Computed values

DFT-PBE predicts that B2 MnPd has an E_f of -0.22 eV/atom. DFT (LDA) predicts that Mg8SnSiGe2 (I4/mmm) has an E_f of -0.25 eV/atom. PET-OMat-S (machine-learned potential) gives Ta2NbC3 (I4/mmm, no. 139) an E_f of -0.60 eV/atom. DFT-PBE gives ZnFeCr4S8 (F-43m) (remark: not the ground state; doubtful: it includes the strain energy of another functional's geometry) an E_f of -0.67 eV/atom.